Computed values

Within revPBE, a neutral Se vacancy (site 2 of 3) in a sheet of Mo3SSe3Te2 (27-atom cell) (remark: doubtful) is found to have an electron affinity (EA) of 4.2 eV.

WMoTe4 (P-6m2) was studied in rev-vdW-DF2, where its lattice constant a equals 3.535 Å and its c-axis length equals 14.09 Å.

A neutral N monovacancy (V(N)) (site 4 of 8) in GeSi₂N₄ (Pm) (28-atom cell, from the pure elements) was studied in MACE-MPA-0 (machine-learned potential), where its energy of formation equals 3.8 eV.

the Al₃PAsSb (112̄0) surface (P3m1) (8.2 Å film) was studied in LDA (remark: doubtful: it includes the strain energy of another functional's geometry), where its E_surf equals 0.8 J m-2.

Ir₂PdNiSiGe₃ (Pm) was studied in MACE-MPA-0 (machine-learned potential), where its E_form equals -0.4 eV/atom.

A neutral V-on-Zr antisite in C15 ZrV2 (Fd-3m) (24-atom cell, V-rich) was studied in RPBE (remark: doubtful: it includes the strain energy of another functional's geometry), where its energy of formation equals 0.4 eV.

Within SevenNet-l3i5 (machine-learned potential), YLuTa₂O₈ (P2) is found to have a polycrystalline shear wave velocity of 2.382 km/s and an elastic-constant Debye temperature TD of 338.0 K.

Within PET-OMAD-S (machine-learned potential), ZnSiN2 (R3m) (remark: without LO-TO splitting) is found to have a highest-frequency Γ mode without LO–TO splitting of 1005 1/cm.

Within GGA-PBE, a thin film exposing the (001) face of CdO (cadmium monoxide) (about 7 Å thick, with Cu for the outermost Cd) is found to have an E_vac − EF of 5.7 eV.

Bi₃Sb₃Se₄Te₅ (P1) was studied in r2SCAN+D3(BJ), where its lattice constant a equals 4.219 Å, its unit-cell parameter b equals 10.54 Å and its c-axis length equals 11.17 Å.

B₄PN₃ (Cm) was studied in GFN1-xTB (tight binding), where its hole conductivity effective mass (directional harmonic mean) equals 0.545 mₑ, its Voigt–Reuss–Hill shear modulus equals 234.1 GPa, its Young's modulus (Voigt–Reuss–Hill average) equals 552.3 GPa, its highest Γ-point phonon frequency of the simulation cell equals 1053 1/cm, its BN–BP mixing energy (P63mc endmembers as reference) equals 444.6 meV/atom and its VRH Poisson's ratio equals 0.179.

Ag₅Cl₃IBr (Imm2) was studied in PET-OMAD-S (machine-learned potential), where its Voigt–Reuss–Hill shear modulus equals 8.77 GPa, its Young's modulus (Voigt–Reuss–Hill average) equals 24.86 GPa, its highest Γ-point phonon frequency of the simulation cell equals 174.2 1/cm, its VRH Poisson's ratio equals 0.417, its vL (polycrystal) equals 3.095 km/s and its polycrystalline shear wave velocity equals 1.170 km/s.

Within r²SCAN, Ta₃Se₃S (Cm) (remark: doubtful: it includes the strain energy of another functional's geometry) is found to have a Ta₃S₄–Ta₃Se₄ mixing energy (C2/m endmembers as reference) of 26.45 meV/atom.

Neutral Ti on the Si site (Ti(Si)) (site 2 of 6) in HfZrTi₂Si₈ (Cm) (24-atom cell, from the pure elements) was studied in GGA-PBEsol, where its energy of formation equals 0.1 eV.

Within LDA, TaMoSe4 (P-3m1) (remark: doubtful: it includes the strain energy of another functional's geometry) is found to have an E_form of -0.8 eV/atom.

Nb at the W position (Nb(W)) (next to 4 Mo and 4 W) in Ta₂W₃Mo₂ (Fmm2) (8.33% Nb) was studied in r²SCAN, where its D(E) averaged from about 0.4 eV below to about 0.4 eV above EF equals 0.504 states/eV per atom.

NbW (Pm3̄m) was studied in PW91, where its D(E) averaged from about 0.4 eV below to about 0.4 eV above EF equals 0.684 states/eV per atom and its ΔH_mix from the Im3̄m end members Nb and W equals -47.56 meV/atom.

A neutral Sn monovacancy (V(Sn)) (site 2 of 3) in SnSiC₂ (P3m1) (36-atom cell, from the pure elements) was studied in PBEsol+D3(BJ) (remark: doubtful: it includes the strain energy of another functional's geometry), where its energy of formation equals 5.7 eV.

Within GGA-PBEsol, neutral Ge on the C site (Ge(C)) in Si₄Ge₃C (P4̄3m) (64-atom cell, from the pure elements) is found to have an energy of formation of -1.6 eV.

The (010) surface of Tl3AsSe2S (Cm) (4.8 Å film) was studied in GGA-PBEsol, where its ionization energy equals 4.5 eV.

Se at the Cl position (Se(Cl)) in CaCl₂ (calcium dichloride) (R3̄m) (1 in 32) was studied in PBE+D3(BJ), where its ΔE_sub equals 3.6 eV.

Within RPBE, Al at the Si position (Al(Si)) (site 3 of 5) in GeSi₅N₈ (Pm) (1 in 10) (remark: doubtful: it includes the strain energy of another functional's geometry) is found to have a ΔE_sub of 0.8 eV.

An ultrathin sheet of InGaSe₂ (R3m) (1 layer) was studied in r2SCAN+D3(BJ) (remark: doubtful), where its ionization energy equals 6.0 eV.

the BaSrCl₄ (101) surface (P4/mmm) (8.2 Å film) was studied in PET-OMat-S (machine-learned potential), where its E_surf equals 0.2 J m-2.

HfTaN₂ (P6̄m2) was studied in PET-OMAD-S (machine-learned potential), where its c44 equals 135.5 GPa.

The (100) surface of TaW (C2/m) (11.2 Å film) was studied in GGA-PBEsol, where its D(E) averaged from about 0.2 eV below to about 0.2 eV above EF equals 0.953 states/eV per atom.

the CuAl₆ (100) surface (C2/m) (4.4 Å film) was studied in GGA-PBE, where its E_vac − EF equals 4.3 eV.

the W₂CoB₂ (100) surface (Immm) (4.7 Å film) was studied in GGA-PBE, where its E_vac − EF equals 4.6 eV.

Within r²SCAN, Al5P4As (R3m) is found to have a computed minimum direct band gap of 2.695 eV.

The (0001) surface of SiGe (R-3m) (19.4 Å film, hydrogen-capped) was studied in r²SCAN (remark: doubtful: it includes the strain energy of another functional's geometry), where its surface energy referenced to the bulk and molecular H₂ equals 0.287 J m-2.

the PdTeSe (112̄0) surface (P3m1) (7.8 Å film) was studied in GGA-PBEsol, where its E_surf equals 0.8 J m-2.

Ga2Al2Sb3P (P3m1) was studied in PET-OMAD-S (machine-learned potential), where its E_form equals -0.2 eV/atom.